DFT results

formula, case, functional, remark, XPS chemical shift of Zn 2p3/2 from the substrate component [eV]
bare amorphous InGaZnO4 substrate, "surface Zn atom (bonded to 3 O, and to N of the adsorbate; 1.6 Å below the adsorbate-free surface's top heavy atom) beside intact adsorbed pyridine, coverage = 0.86/nm2", PBEsol ΔSCF on r²SCAN+rVV10 geometries, "its lab check passed, but had no case like this; one small patch, and a learned potential made the glass", 0.22